First-principles data

According to HSE06+D3(BJ), Cr₂CP₂ in No. 12 (lattice parameters set to V₂CP₂ values) has a calculated bandgap energy of 0.00 eV.